First-principles data

1. NH adsorbed on bare Ru(0001), coverage 0.99 per nm², intact: vdW-DF2 shortest N(adsorbate)-Ru(surface) bond length 2.06 Å